DFT results

Formula	Space group	Case	Functional	Result
NdTaO4	P2/c	-	r2SCAN	enthalpy of formation -3.50 eV atom⁻¹
CaHf(BO3)2	R-3, rhombohedral	-	PBE0, of the electrons alone, at long wavelengths	birefringence δ 0.117; refr. index 1.748
Sc2BiSe	P6_3/mmc, hexagonal	temperature: 300	PET-OMAD, anharmonic (SCPH), static frequency at 300 K, on a structure that the potential relaxed and DFT didn't	static SCPH frequency of the lowest zone-center optical mode at 300 K using an MLIP 58 cm^-1
Bi8Se9	R-3m, rhombohedral	-	r2SCAN+rVV10	V/N 29.8 Å^3/atom
NaMgAs	P4/nmm	-	r2SCAN	compression modulus 37 GPa
zinc-blende gallium monoarsenide	F-43m, cubic	-	r2SCAN's bands fitted to HSE06's (with spin-orbit coupling)	HSE06+SOC band gap of the bands used 1.34 eV
aluminum orthoarsenate	I-4, tetragonal	-	G0W0@r2SCAN (with r2SCAN's spin-orbit coupling added)	theoretical lowest direct G₀W₀ quasiparticle gap including SOC 8.57 eV; theoretical minimum direct gap minus fundamental gap from G0W0 with spin-orbit coupling 0.00 eV
tavorite lithium manganese hydroxyphosphate	-	-	r2SCAN	mean free path above which phonons carry half of the heat at 300 K (Boltzmann transport, r²SCAN) 23.1 nm; proportion of heat-carrying phonon scattering due to four-phonon interactions in an r2SCAN BTE calculation at 300 K 9.7 %
CaZrTi2O7	P-1, triclinic	-	the Bethe-Salpeter equation (on r2SCAN's bands)	Bethe-Salpeter binding energy E_b of the first singlet exciton 0.885 eV; exciton singlet–triplet splitting 105.5 meV; lowest bright exciton oscillator strength for optimally polarised light 0.86 per nm³; total oscillator strength density of the lowest-lying bright exciton 0.29 per nm³; energy spacing from the lowest singlet exciton (S_1) to the first nondark one 1 meV; energy of the first bright exciton relative to the lowest singlet exciton 1 meV
Sr3MgZn3	Imm2, orthorhombic	-	r2SCAN	crystallographic density D_x 3.73 g cm⁻³; energy relative to competing phases 45 meV per atom; cohesive energy 1.79 eV atom⁻¹; total DOS at the Fermi energy 0.86 per eV per atom
chalcopyrite copper aluminium ditelluride	-	-	r2SCAN's bands fitted to HSE06's (with spin-orbit coupling)	HSE06+SOC band gap of the bands used 2.02 eV
CuAl3As2Se2	P-4m2, tetragonal	-	HSE06 with spin-orbit coupling where it matters, averaged at 300 K, over all directions	average hole effective mass (HSE06) 0.80 m0